Simulation summary

Q: What does GW (G0W0 from r2SCAN) give for clausthalite (PbSe)?
A: The theoretical band gap is 0.87 eV.
Measurements on it find a band gap of 0.26 eV (rocksalt, direct).

Task: estimate the r²SCAN result for Fe2Rh3Cu in P-3m1.
Answer: theoretical band gap 0.00 eV

Q: What does r²SCAN give for rhombohedral AuBiO2 in R-3m, no. 166?
A: The theoretical band gap is 0.83 eV.

Q: What does HSE give for Ni8RuRh2 in C2/m?
A: The theoretical band gap is 0.00 eV.

Task: estimate the HSE result for orthorhombic Na3P11 in Pbcn, no. 60.
Answer: theoretical band gap 2.58 eV

Q: What does HSE give for C10H12CdO8 in C2/c?
A: The theoretical band gap is 4.56 eV.

Task: estimate the r2SCAN+rVV10 result for rhombohedral RaCs6I8 in R-3, no. 148.
Answer: theoretical band gap 4.23 eV

Task: estimate the HSE result for monoclinic NpAg2Tl2S4 in C2/m, no. 12.
Answer: theoretical band gap 1.68 eV

Task: estimate the r²SCAN result for cubic NbHfSr2O6 in Fm-3m, no. 225.
Answer: theoretical band gap 0.00 eV

Task: estimate the HSE result for FePd6Au2 in C2/m.
Answer: theoretical band gap 0.00 eV

Q: What does HSE give for orthorhombic BePa2Si3 in Pmm2, no. 25?
A: The theoretical band gap is 0.00 eV.

Task: estimate the HSE result for trigonal PuNa2Cs3Cl9 in P-3m1, no. 164.
Answer: theoretical band gap 1.50 eV